tetragonal CsCuF₃ [No. 127], (100)-oriented surface, 9.7-Å-thick slab
functional: r2SCAN+rVV10
magnetization M: 0.20 μB per atom

orthorhombic NpI₃ [No. 63], 2D form, layer count 2
functional: HSE06+D3(BJ)
magnetization M: 1.00 μB per atom

tetragonal MoFe₂Pt₃ [No. 123]
functional: LDA
magnetization M: 1.08 μB per atom

monoclinic MnAlTe₄ [No. 10], 2D form, 1L nanosheet
functional: optB88-vdW
magnetization M: 0.46 μB per atom

monoclinic Fe₈Al₂Si [No. 12], (001)-oriented surface, 5.3-Å-thick slab
functional: PBEsol
magnetization M: 1.62 μB per atom

wurtzite MnTe [No. 186], (112̄0)-oriented surface, 6.6-Å-thick slab
functional: optB86b-vdW
remark: not the ground state
magnetization M: 2.46 μB per atom

KCoCl3 [P63/mmc], (10-10) surface, 5.9 Å film
functional: HSE06
magnetization M: 0.60 μB per atom

tetragonal Cr₂CoB₂ [No. 127], (101)-oriented surface, 6.5-Å-thick slab
functional: r²SCAN
magnetization M: 1.01 μB per atom

monoclinic MgSnFeF₆ [No. 5], (100)-oriented surface, 7.9-Å-thick slab
functional: HSE12s
magnetization M: 0.44 μB per atom

orthorhombic EuFeO₃ [No. 62], (100)-oriented surface, 10.7-Å-thick slab
functional: HISS
remark: not the ground state; doubtful: the result may owe much to the strain of another method's geometry
magnetization M: 2.00 μB per atom

monoclinic Na₃VBr₆ [No. 5], (100)-oriented surface, 6.7-Å-thick slab
functional: r2SCAN+D3(BJ)
magnetization M: 0.20 μB per atom

monoclinic Co₃CuNi₄ [No. 10]
functional: r²SCAN
magnetization M: 1.02 μB per atom

Hf2Se, (0001) film, about 12 Å thick, with Ti for the outermost Hf
functional: LDA
magnetization M: 0.32 μB per atom

hexagonal NiCl₂ [No. 186], 2D form, 1L nanosheet
functional: HISS
magnetization M: 0.67 μB per atom

monoclinic Ta₅Co [No. 12], (100)-oriented surface, 9.6-Å-thick slab
functional: r²SCAN
magnetization M: 0.39 μB per atom

RbTiSe₂, film with its surfaces parallel to the (001) planes, ~8 Å thick, indexed on the ordered crystal's axes, outermost Se replaced by Te
functional: r²SCAN
magnetization M: 0.25 μB per atom

hexagonal GdCuGe [No. 194]
functional: r²SCAN
magnetization M: 2.36 μB per atom

HfSi₂, film with its surfaces parallel to the (0001) planes, thickness of about 11 Å, with substitution of the outermost Hf by V
functional: HSE06
magnetization M: 0.25 μB per atom

MgFe4Rh5 [P4/mmm], (110) surface, 4.2 Å film
functional: HSE03
magnetization M: 1.85 μB per atom

orthorhombic TiWCo₄Ru₂Al₄ [No. 25]
functional: r²SCAN
magnetization M: 0.19 μB per atom

tetragonal Zr₂FePd [No. 123]
functional: PBEsol
magnetization M: 0.19 μB per atom

tetragonal ZrCo₄P₂ [No. 136], (001)-oriented surface, 5.2-Å-thick slab
functional: PBEsol
magnetization M: 0.29 μB per atom

URuGa [P-62m], (10-10) surface, 11.6 Å film
functional: PBEsol
magnetization M: 0.51 μB per atom

tetragonal Pt₄NiAu [No. 123], (110)-oriented surface, 7.8-Å-thick slab
functional: r²SCAN
magnetization M: 0.32 μB per atom

full-Heusler MnCo₂Al, (110)-oriented surface, 4.0-Å-thick slab
functional: LDA
magnetization M: 1.08 μB per atom

orthorhombic Ti₆MoCo₅ [No. 71], (001)-oriented surface, 6.3-Å-thick slab
functional: r²SCAN
remark: doubtful
magnetization M: 0.11 μB per atom

rocksalt FeO
functional: r²SCAN
magnetization M: 2.00 μB per atom

rhombohedral BaSrOsRhO₆ [No. 146]
functional: r²SCAN
magnetization M: 0.30 μB per atom

orthorhombic ZnVO₃ [No. 63]
functional: PBEsol+U+SOC
magnetization M: 0.20 μB per atom

tetragonal TmAu₂ [No. 139], (001)-oriented surface, 9.0-Å-thick slab
functional: PBEsol+SOC
magnetization M: 0.39 μB per atom

rhombohedral MgCoO₃ [No. 148], (101̄1)-oriented surface, 8.1-Å-thick slab
functional: HSE06
magnetization M: 0.40 μB per atom

CsVSe2 [C2/c]
functional: r2SCAN+D3(BJ)-ATM
magnetization M: 0.50 μB per atom